First-principles data

| Compound | Space group | Case | Functional | Result |
|---|---|---|---|---|
| YMgRh$_{4}$In$_{2}$ | P4/mmm | - | r2SCAN | imaginary dielectric function ε$_{2}$ (interband only) at 0.5 eV 28; imaginary dielectric function ε$_{2}$ (interband only) at 0.75 eV 32; imaginary dielectric function ε$_{2}$ (interband only) at 1 eV 30; imaginary dielectric function ε$_{2}$ (interband only) at 1.25 eV 27; imaginary dielectric function ε$_{2}$ (interband only) at 1.5 eV 27; imaginary dielectric function ε$_{2}$ (interband only) at 2 eV 18 |
| Sc5Ni2RhIn2 | P4/mbm | - | r2SCAN | unscreened Drude plasma frequency ħω_p 2.80 eV; minimum unscreened plasma energy over polarizations 2.50 eV; position of the lowest plasmon resonance 12.53 eV; Q$_{LSP}$ (−ε′/ε″) at 633 nm 0.05; α$_{s}$ (opaque sample) 42 %; fraction of daylight transmitted by a 10-nm-thick film 28 % |
| Li$_{2}$ScGaCl$_{6}$ | R3 | - | r2SCAN | non-SOC r2SCAN band gap 3.02 eV |
| La$_{4}$RuCu$_{3}$ | P4/mmm | - | r2SCAN | average interband ε₂ between 800 and 2500 nm 36 |
| LaMgZn | P-6m2 | - | r2SCAN | imaginary dielectric function ε$_{2}$ (interband only) at 3 eV 6.3; imaginary dielectric function ε$_{2}$ (interband only) at 5 eV 5.4 |
| ScNi$_{2}$Sb | P6$_{3}$/mmc | 121Sb Mössbauer effect | r2SCAN | Sb IS vs. InSb 2.83 mm/s; quadrupole coupling eQV_zz at the Sb site -5.34 mm/s; main component V$_{zz}$ of the EFG tensor at Sb 12.2 ×10²¹ V/m²; EFG asymmetry parameter η at the Sb site 0.00 |
| CaCu$_{4}$Ga$_{6}$ | P$\bar{6}$m2 | - | r2SCAN | L* 87; CIELAB a* 1; CIELAB b* 0.00; CIELAB chroma C* 1 |
| Na$_{2}$Mn$_{3}$Br$_{8}$ | R$\bar{3}$m | - | r²SCAN+U+rVV10 | hole effective mass in the ab plane 1.7 m_0 |